First-principles data

## monoclinic InGa2AlP4 (Pm)
PBEsol results
average distance between P and its 4 nearest neighbours: 2.408 Å

## orthorhombic In2GaAlAs2P2 (Pmm2), 1 + 1 superlattice
LDA results
average distance between P and its 4 nearest neighbours: 2.452 Å